Computed values

BiCuSeO (No. 129), As on the Se site, sublattice concentration 1/8 | r2SCAN | unit-cell edge length a 3.919 angstrom | lattice constant c 9.074 angstrom | mean distance between the dopant and its 4 nearest neighbours 2.430 angstrom | atomic volume change ΔΩ/Ω$_{0}$ 0.402 %
TiMoN (No. 157) | PBE | unit-cell edge length a 5.140 angstrom | lattice constant c 4.787 angstrom
Mo$_{2}$SSe$_{2}$Te (No. 156), P on the Te site (site 2 of 2), sublattice concentration 1/6 | r2SCAN+D3(BJ) | unit-cell edge length a 3.317 angstrom | lattice constant c 25.96 angstrom | mean distance between the dopant and its 3 nearest neighbours 2.432 angstrom | atomic volume change ΔΩ/Ω$_{0}$ -1.362 %
ZrVN$_{2}$ (No. 164), Ti on the Zr site, (0001) biaxial strain ε$_{∥}$ = -4.5% (ordered-cell indexing), 1 of 9 sublattice sites | PBEsol | unit-cell edge length a 2.804 angstrom | lattice constant c 5.629 angstrom | mean distance between the dopant and its 6 nearest neighbours 2.221 angstrom | atomic volume change ΔΩ/Ω$_{0}$ -0.713 %